Simulation summary

formula & space group & theory & heat of formation [eV/atom] \\
\hline
CuAsTe & Pnma & vdW-DF3-opt2 & 0.0 \\
monoclinic double perovskite Sr2MnTeO6 & - & r2SCAN & -2.3 \\
orthorhombic Sc2Zn3Ga3 & #47 & r2SCAN & -0.5 \\
tetragonal Cd2GeSiP4 & #82 & r2SCAN & -0.2 \\